When polar orthorhombic (Pca21) ZrO2 with Al on 3.12% of the cation sites and F on 1.56% of the anion sites (stress-free, one quasi-random Zr31AlO63F cell, uniform polarization reversal with the polar and spacer layers swapping roles) is calculated with r²SCAN+rVV10 (remark: the band's highest image may be no saddle; another path to the same state is lower), the volume per cation site (at the transition state) is 36.62 Å³ and the calculated band gap (at the transition state) is 4.93 eV. We ran DLPNO-CCSD(T)/CBS//B3LYP-D4 plus ωB97M-V/SMD solvation on the aqueous reaction HF + SiH(OSiH3)3 → SiF(OSiH3)3 + H2 (undissociated molecules at 1 mol/L in pure water, no explicit solvent) (remark: checked against only a few measurements; the continuum hydrates HF too weakly) and found that its Gibbs energy of reaction at 25 °C is -118.0 kJ/mol.